compound  symmetry  case  theory  result
monoclinic Ir4ZnAlB4  C2/m, #12  -  GGA-PBEsol  lattice constant a 12.61 angstrom; lattice parameter b 2.907 angstrom; c 6.240 angstrom; density ρ 13.55 g/cm3; mean NN distance 2.234 angstrom; cell angle beta (conventional cell) 104.3 °
mu-Nb7Co6  -  (0001) in-plane biaxial strain of +2%  GGA-PBEsol  lattice constant a 5.013 angstrom; c 25.36 angstrom; density ρ 9.062 g/cm3; mean NN distance 2.521 angstrom; d_min(Nb–first shell) 2.483 angstrom; maximum distance from Nb to its first-shell neighbors 3.165 angstrom